DFT results

Sr5Mg (R32); MS-B86bl (remark: doubtful: it includes the strain energy of another functional's geometry); formation energy 0.08 eV/atom
MgZn2O3 (I4/mmm), +1.5% biaxial strain in the (001) plane; r2SCAN meta-GGA; a-axis lattice constant 3.054 Å; c 12.57 Å; ρ 5.755 g/cm^3; mean NN distance 2.090 Å; minimum first-shell distance around Zn 2.100 Å; largest Zn–ligand distance in the first coordination shell 2.159 Å
CaAgSeCl (R-3m); rVV10; frequency of the lowest Γ-point optical mode (negative values denote imaginary frequencies) 49.89 cm^-1
Ca2ScN3 (Immm); DFT-LDA; volume 13.0 Å^3/atom
SiGe (P-6m2), +2.4% [0001]/[11-20] shear strain; DFT (PBEsol); strain energy per atom 1.794 meV atom⁻¹; shear component of the stress tensor 1.113 GPa
In3AlP4 (Pm); CHGNet 0.3.0 (machine-learned potential) (remark: without LO-TO splitting); top zone-centre optical mode 296 cm^-1
Ag2HgGeSe2Te2 (Fmm2), -3% axial strain in the [100] direction; SG4; volume 28.2 Å^3/atom
delafossite YCuO2 (R-3m), (11-20) in-plane biaxial strain of -1%; MACE-MPA-0 (machine-learned potential); volume 15.7 Å^3/atom
LaTaN2O (Fmm2); DFT-LDA; formation energy -2.32 eV/atom
Rb2AlH5 (P4/mmm); DFT (PBEsol); conduction-band effective mass 0.47 m0
CdZn2Se3 (Imm2), at 4 GPa; r2SCAN meta-GGA; a-axis lattice constant 4.009 Å; lattice constant b 12.10 Å; c 5.738 Å; ρ 5.727 g/cm^3; mean NN distance 2.437 Å; minimum first-shell distance around Se 2.404 Å
Sc2ZnIn (P4/mmm); r2SCAN meta-GGA (remark: without LO-TO splitting); top zone-centre optical mode 228 cm^-1
Nb2Mo4IrPt (Pm); PET-OMAD-S (machine-learned potential) (remark: without LO-TO splitting); top zone-centre optical mode 279 cm^-1
BaCoS2O8 (C2/m); HSE06 hybrid DFT; formation energy -1.94 eV/atom
Ta3Mn3Ir3Al2Tl (Imm2); PET-OMat-S (machine-learned potential); frequency of the lowest Γ-point optical mode (negative values denote imaginary frequencies) 88.82 cm^-1
MgHg3Zn2S2Se4 (P1); DFT (PBEsol) (remark: doubtful: the gap is so narrow that the bands may be inverted); conduction-band effective mass 0.04 m0